Calculated properties

According to r2SCAN meta-GGA, Hf3Co2Li3 in P-62m has an a of 7.042 angstrom, a lattice parameter c of 3.109 angstrom, a crystallographic density D_x of 8.382 g cm⁻³, a mean nearest-neighbour (NN) spacing of 2.587 angstrom and an average distance between Hf and its 12 nearest neighbours of 2.903 angstrom. According to HSE06 hybrid DFT, a hydrogen substitutional on oxygen (next to 1 Ni) in Ba3NiO4 in No. 167 (site fraction 1/16) has a calculated largest spacing between adjacent energy levels near the Fermi level of 2.732 eV, a calculated E_LUMO − E_HOMO of 2.732 eV, a cell spin magnetic moment of 7 μ_B and a highest spin moment of any atom of 1.529 μ_B. At the HSE06 hybrid DFT level, a neutral vacant aluminum site (site 1 of 2) in Al2TaNbO8 in No. 5 (supercell of 24 atoms) shows a calculated largest spacing between adjacent energy levels near the Fermi level of 1.827 eV, a calculated E_LUMO − E_HOMO of 0.609 eV, a cell spin magnetic moment of 3 μ_B and a highest spin moment of any atom of 0.720 μ_B. At the rSCAN level, orthorhombic-II hafnium oxide shows a calculated largest spacing between adjacent energy levels near the Fermi level of 3.921 eV and a calculated E_LUMO − E_HOMO of 3.921 eV. Measurements on HfO2 (monoclinic, P21/c) find a band gap of 5.7 eV.